Calculated properties

In4S (I4/m), (121) surface; r2SCAN+rVV10; work function: 3.94 eV
kotulskite (palladium monotelluride) (No. 194), (20-21) surface; r2SCAN+rVV10; work function: 4.93 eV
NaHgIn4 (Cmmm), (010) surface; DFT (r2SCAN); work function: 2.88 eV
PrRhIn4 (100) (No. 63); r2SCAN+rVV10; work function: 4.16 eV
BaInGeF (101) (No. 129); DFT (r2SCAN); work function: 3.72 eV
Ti5O (311) (No. 15); DFT (r2SCAN); work function: 3.94 eV
SrCe2N3 (10-12) (No. 194); DFT (r2SCAN); work function: 2.33 eV
TiRuO4 (Cmmm), (010) surface; DFT (r2SCAN); work function: 5.73 eV
Re3Ni4 (I4/mmm), (103) surface, no spin; DFT (r2SCAN); work function: 4.88 eV
Zr2Co2Pb (110) (No. 127); DFT (r2SCAN); work function: 4.05 eV
LiBa2In7 (112) (No. 115); r2SCAN+rVV10; work function: 3.66 eV
Y3As2Se (Immm), (105) surface; DFT (r2SCAN); work function: 3.00 eV